Computed values

BiCoS in Pmn2_1, +2.25% biaxial strain in the (010) plane, other dimensions held
functional: SevenNet-l3i5 (machine-learned potential)
strain energy: 13.30 meV per atom
mean biaxial stress (tension positive): 4.758 GPa

zinc-blende MgSe in F-43m, +1% biaxial strain in the (110) plane
functional: HSE06
calculated smallest direct gap: 3.522 eV
experiment: unstrained MgSe (zincblende, F-43m): band gap = 4.0 eV